{"compound": "hydroxylated α-Al2O3(0001), with 15.3 bridging OH per nm²", "system": "reaction O-H* + Sn(iPr)(NMe2)3 → O-Sn(iPr)(NMe2)2* + HNMe2 (first ligand exchange), 1.37 nm² cell", "method": "r2SCAN+rVV10", "remark": "this method missed its lab check on barriers; the saddle may be that of another motion", "energy barrier relative to the adsorbed reactants [eV]": 0.71, "relative energy of the TS (separated reactants = 0) [eV]": -0.60, "backward activation energy from the adsorbed product complex [eV]": 0.08}